First-principles data

r2SCAN meta-GGA predicts that Ta3WGe4Si4 (Cm, monoclinic) has an average nearest-neighbor distance around W (CN = 10) of 2.679 Å and an average nearest-neighbor distance around Ta (CN = 10) of 2.726 Å.